1. HfO2(001) (monoclinic, fluorinated, bridging F: 7.6 nm⁻²), surface F atom (bonded to 2 Hf, and to Hf of the adsorbate; 0.1 Å above the adsorbate-free surface's top heavy atom) beside intact adsorbed Hf(NMe2)4, areal coverage of 0.95 per square nanometer: r²SCAN ΔSCF on r²SCAN+rVV10 geometries (remark: its lab check passed, but had no case like this; one of several forms of this termination; the surface is metastable, as it has a lower form) EB(F 1s) (adsorbate-free surface E_vac = 0, calibrated to one experimental line) 691.38 eV
2. (2×1)-reconstructed Si(100) surface with one Si–NH2 and one Si–H per dimer, all Si–NH2 on the same side of the row, F atom (in C5H2F6O2; bonded to C; one of 6 alike) of reacted hexafluoroacetylacetone (enol) (inserted into a surface Si-Si bond), areal coverage of 0.85 per square nanometer: PBEsol ΔSCF on r²SCAN+rVV10 geometries (remark: its lab check passed, but had no case like this; other products may be lower) EB(F 1s) (adsorbate-free surface E_vac = 0, calibrated to one experimental line) 692.14 eV